First-principles data

## a-InGaZnO<sub>4</sub> (cooling rate 270 K/ps), O atom (bonded to 3 Ga and 1 Zn; to 3 Ga without the defect; 2.63 Å from the defect) at interstitial H (charge -1; as H on metal; nearest metals Ga at 1.7 Å, In at 2.3 Å, Ga at 2.5 Å, Ga at 2.6 Å and Zn at 3.1 Å)
LAK on r2SCAN geometries results
remark: such values missed their lab check; a learned potential made the glass; usually not the lowest form at this charge
quadrupole coupling C_Q of ¹⁷O: 4.29 MHz